DFT results

Q: What does TM give for the point defect Al_Ge (9-fold site) in Ca5Ge3 (space group No. 140) (1/12 substitution)?
A: The density of states N(E) averaged over approximately EF ± 0.4 eV is 0.479 states/eV per atom.

Task: estimate the HSE06+D3(BJ) result for Ta substituting for Nb in NbReS4 (space group P-1) (1 in 6) (remark: doubtful: the cells may differ in a second way, such as a distortion that only some of them made, so their differences needn't come from the stated change).
Answer: density of states N(E) averaged over approximately EF ± 0.4 eV 0.135 states/eV per atom

Task: estimate the GGA-PBEsol result for Cu4Al7NiO16 (space group No. 10) (well-separated dopants).
Answer: density of states N(E) averaged over approximately EF ± 0.4 eV 0.486 states/eV per atom, DOS spin polarization near EF -60.89 %, net spin magnetisation per cell 5.997 Bohr magnetons and maximum site-projected spin moment 0.548 Bohr magnetons

Q: What does vdW-DF2 give for the point defect Bi_As in BaRh2GaAs (space group No. 107) (1/5 substitution)?
A: The density of states N(E) averaged over approximately EF ± 0.4 eV is 0.390 states/eV per atom.

Task: estimate the HSE06 hybrid DFT result for a neutral Ga vacancy in Sc4RuCu2Ga (space group R-3m) (32-atom cell).
Answer: density of states N(E) averaged over approximately EF ± 0.4 eV 0.491 states/eV per atom

Q: What does r2SCAN meta-GGA give for the neutral point defect Hf_i in HfFeGe (space group No. 129) (simulation box of 24 atoms) (remark: doubtful: the average over energy may be far from the value at the Fermi level itself, and can even change the other way)?
A: The density of states N(E) averaged over approximately EF ± 0.4 eV is 0.513 states/eV per atom.

Task: estimate the HSEsol result for Ti3MoRuCo (space group No. 99).
Answer: density of states N(E) averaged over approximately EF ± 0.4 eV 0.547 states/eV per atom

Q: What does GGA-PBEsol give for a neutral Fe-on-Si antisite in Sc2FeSiSn (space group C2/m) (30-atom cell)?
A: The density of states N(E) averaged over approximately EF ± 0.4 eV is 0.735 states/eV per atom, the DOS spin polarization near EF is -1.74 %, the net spin magnetisation per cell is 3.309 Bohr magnetons and the maximum site-projected spin moment is 1.615 Bohr magnetons.

Task: estimate the MS0 result for the point defect Al_Ni (14-fold site) in Ni2Ge (space group No. 194) (Al doping level: 8.33%).
Answer: density of states N(E) averaged over approximately EF ± 0.4 eV 0.449 states/eV per atom

Q: What does HSEsol give for the neutral point defect V_Hf in HfTaAl4 (space group No. 216) (simulation box of 48 atoms)?
A: The density of states N(E) averaged over approximately EF ± 0.4 eV is 0.311 states/eV per atom.

Task: estimate the HSE06 hybrid DFT result for the neutral point defect In_Sr in Sr2Mg5In3 (space group No. 115) (simulation box of 30 atoms).
Answer: density of states N(E) averaged over approximately EF ± 0.4 eV 0.394 states/eV per atom

Q: What does HSE06 hybrid DFT give for the neutral point defect V_Rh in La2Rh2Pd4B (space group No. 123) (simulation box of 36 atoms)?
A: The density of states N(E) averaged over approximately EF ± 0.4 eV is 0.148 states/eV per atom.